{"compound": "sapphire (aluminum oxide)", "system": "Ir interstitial (Ir_i), charge +2, spin 1/2, about Ci symmetry, nucleus: O with 4 Al at 1.85 to 1.99 Å, 4.68 Å from the atom with the most spin, mean of 2 alike", "method": "DD-PBE0 on HSE06 geometries", "isotropic hyperfine interaction with the oxygen-17 nucleus [MHz]": -4.80, "¹⁷O anisotropic HFCC A_aniso (A∥ = A_iso + 2A_aniso) [MHz]": -0.86, "¹⁷O quadrupolar coupling constant CQ [MHz]": 2.30, "Voronoi atomic spin population ρ [electrons]": 0.005}
{"compound": "o-hafnia", "space_group": "Pca2_1, orthorhombic", "system": "Al–Ti defect pair (Al_Hf–Ti_Hf), charge 0, spin 1/2, about C1 symmetry, nucleus: O with 1 Al at 2.01 Å, 2 Hf at 2.05 to 2.17 Å and 1 O at 2.26 Å, 2.26 Å from the atom with the most spin", "method": "PBEsol on HSE06 geometries", "remark": "a lower, rearranged state exists; the electron may be partly the host's own", "isotropic hyperfine interaction with the oxygen-17 nucleus [MHz]": -43.1, "¹⁷O anisotropic HFCC A_aniso (A∥ = A_iso + 2A_aniso) [MHz]": -43.3, "¹⁷O quadrupolar coupling constant CQ [MHz]": -3.41, "Voronoi atomic spin population ρ [electrons]": 0.275}
{"compound": "monoclinic zirconium dioxide", "system": "Al–vacancy defect pair (Al_Zr–V_O), charge +2, spin 1/2, on the O site with 3 Zr at a mean 2.09 Å, about C1 symmetry, nucleus: O with 3 Zr at 2.02 to 2.23 Å, 2.58 Å from the atom with the most spin", "method": "r2SCAN on HSE06 geometries", "remark": "in a test radical the isotropic part was over 25% off the all-electron value", "isotropic hyperfine interaction with the oxygen-17 nucleus [MHz]": -17.6, "¹⁷O anisotropic HFCC A_aniso (A∥ = A_iso + 2A_aniso) [MHz]": -10.9}
{"compound": "bixbyite In2O3", "space_group": "Ia-3", "system": "As on O's site, charge +2, spin 1/2, about C1 symmetry, nucleus: O with 4 In at 2.12 to 2.25 Å, 2.95 Å from the atom with the most spin", "method": "PBEsol on HSE06 geometries", "remark": "this charge is never the stable one", "isotropic hyperfine interaction with the oxygen-17 nucleus [MHz]": -12.9, "¹⁷O anisotropic HFCC A_aniso (A∥ = A_iso + 2A_aniso) [MHz]": -9.52, "¹⁷O quadrupolar coupling constant CQ [MHz]": 1.99, "Voronoi atomic spin population ρ [electrons]": 0.062}
{"compound": "alpha-quartz silicon dioxide", "system": "Re-on-Si substitution (Re_Si), charge +2, spin 1/2, about C2 symmetry, nucleus: O with 1 Si at 1.72 Å and 1 Re at 1.77 Å, 1.77 Å from the atom with the most spin, mean of 2 alike", "method": "DD-PBE0 on HSE06 geometries", "isotropic hyperfine interaction with the oxygen-17 nucleus [MHz]": -4.43, "¹⁷O anisotropic HFCC A_aniso (A∥ = A_iso + 2A_aniso) [MHz]": -14.1, "¹⁷O quadrupolar coupling constant CQ [MHz]": -4.37, "Voronoi atomic spin population ρ [electrons]": 0.061}
{"compound": "HZO (HfZrO4)", "space_group": "Pc, monoclinic", "system": "Mg–Ta defect pair (Mg_Hf–Ta_Hf), polar orthorhombic phase, Hf and Zr in alternate (001) planes, charge 0, spin 1/2, about C1 symmetry, nucleus: O with 1 Hf at 2.06 Å and 2 Zr at 2.06 to 2.17 Å, 2.82 Å from the atom with the most spin", "method": "HSE06", "isotropic hyperfine interaction with the oxygen-17 nucleus [MHz]": -5.10, "¹⁷O anisotropic HFCC A_aniso (A∥ = A_iso + 2A_aniso) [MHz]": -3.74, "¹⁷O quadrupolar coupling constant CQ [MHz]": -1.15, "nuclear quadrupole coupling asymmetry η": 0.62, "Voronoi atomic spin population ρ [electrons]": 0.019, "Ns↑ − Ns↓ in the atom's PAW sphere [electrons]": 0.001}
{"compound": "cubic yttria", "space_group": "Ia-3, cubic", "system": "N–H defect pair (N_O–H_i), charge +1, spin 1/2, about C1 symmetry, nucleus: O with 4 Y at 2.30 to 2.34 Å, 2.72 Å from the atom with the most spin", "method": "HSE06", "remark": "this charge is never the stable one", "isotropic hyperfine interaction with the oxygen-17 nucleus [MHz]": -20.3, "¹⁷O anisotropic HFCC A_aniso (A∥ = A_iso + 2A_aniso) [MHz]": -19.4, "¹⁷O quadrupolar coupling constant CQ [MHz]": -2.06, "nuclear quadrupole coupling asymmetry η": 0.54, "Voronoi atomic spin population ρ [electrons]": 0.117, "Ns↑ − Ns↓ in the atom's PAW sphere [electrons]": 0.003}
{"compound": "magnesia (MgO)", "system": "B–vacancy defect pair (B_Mg–V_O), charge 0, spin 1/2, about Cs symmetry, nucleus: O with 5 Mg at 1.98 to 2.06 Å, 2.75 Å from the atom with the most spin", "method": "HSE06", "isotropic hyperfine interaction with the oxygen-17 nucleus [MHz]": -15.7, "¹⁷O anisotropic HFCC A_aniso (A∥ = A_iso + 2A_aniso) [MHz]": -2.37, "¹⁷O quadrupolar coupling constant CQ [MHz]": 1.26, "nuclear quadrupole coupling asymmetry η": 0.15, "Voronoi atomic spin population ρ [electrons]": 0.020, "Ns↑ − Ns↓ in the atom's PAW sphere [electrons]": 0.002}
{"compound": "rutile TiO2", "space_group": "P42/mnm", "system": "Ir on Ti's site, charge +1, spin 1, about D2h symmetry, nucleus: O with 3 Ti at 1.94 to 1.97 Å, 4.08 Å from the atom with the most spin, mean of 8 alike", "method": "DD-PBE0 on HSE06 geometries", "isotropic hyperfine interaction with the oxygen-17 nucleus [MHz]": -0.39, "¹⁷O anisotropic HFCC A_aniso (A∥ = A_iso + 2A_aniso) [MHz]": -0.48, "¹⁷O quadrupolar coupling constant CQ [MHz]": 1.44, "Voronoi atomic spin population ρ [electrons]": 0.005}
{"compound": "beta-gallium(III) oxide", "system": "Al–Ca defect pair (Al_Ga–Ca_Ga), charge +1, spin 1, on the Ga site with 6 O at a mean 2.00 Å and the Ga site with 6 O at a mean 2.00 Å, about C1 symmetry, nucleus: O with 2 Ga at 1.87 to 1.88 Å and 1 Al at 1.90 Å, 5.41 Å from the atom with the most spin", "method": "DD-PBE0 on HSE06 geometries", "isotropic hyperfine interaction with the oxygen-17 nucleus [MHz]": -8.45, "¹⁷O anisotropic HFCC A_aniso (A∥ = A_iso + 2A_aniso) [MHz]": -6.69, "¹⁷O quadrupolar coupling constant CQ [MHz]": 5.82, "Voronoi atomic spin population ρ [electrons]": 0.075}
{"compound": "rutile germania", "system": "Zn-on-Ge substitution (Zn_Ge), charge 0, spin 1, about Cs symmetry, nucleus: O with 2 Ge at 1.81 to 1.83 Å and 1 Zn at 1.95 Å, 4.04 Å from the atom with the most spin", "method": "PBEsol on HSE06 geometries", "remark": "another electronic state than HSE06's", "isotropic hyperfine interaction with the oxygen-17 nucleus [MHz]": -8.88, "¹⁷O anisotropic HFCC A_aniso (A∥ = A_iso + 2A_aniso) [MHz]": -7.20, "¹⁷O quadrupolar coupling constant CQ [MHz]": 7.23, "Voronoi atomic spin population ρ [electrons]": 0.112}